trigonal molybdenum trioxide (P31c) / r2SCAN+rVV10 / pressure coefficient of the mean refractive index 22.59 10⁻³ per GPa / maximum stress-optic coefficient 90.02 per TPa / largest longitudinal-mode acousto-optic figure of merit 287.09 10⁻¹⁵ s³/kg / maximum n⁷p²/(ρv) for Brillouin scattering 1297 10⁻⁹ m² s/kg
triclinic barium cadmium pyrophosphate (P-1) / r2SCAN+rVV10 / pressure coefficient of the mean refractive index 4.77 10⁻³ per GPa / maximum stress-optic coefficient 5.2 per TPa / largest longitudinal-mode acousto-optic figure of merit 2.18 10⁻¹⁵ s³/kg / maximum n⁷p²/(ρv) for Brillouin scattering 74.6 10⁻⁹ m² s/kg